Calculated properties

formula	space group	method	result
TlFeScCl6	C2	r2SCAN+U+rVV10	quadrupole coupling size (Sc) 1.12 MHz; highest NQR line (Sc) 0.223 MHz
SrMgIrGe2 (strontium magnesium iridium germanide)	I-4m2, No. 119	r²SCAN	nearest neighbours (Ir–Ge) 2.58 Å; nearest neighbours (Mg–Ge) 2.58 Å; nearest neighbours (Sr–Ge) 3.28 Å
CrPbIO6	P312, No. 149	r²SCAN	electron mass (in the ab plane) 1.6 m_e; electron mass (along c) 1.1 m_e
SrRhPdGa2 intermetallic	P4/nmm, No. 129	r²SCAN	field gradient Vzz (Pd) 7.97 ×10²¹ V/m²; field gradient's asymmetry (Pd) 0.00; quadrupole coupling size (Pd) 127 MHz; highest NQR line (Pd) 38.1 MHz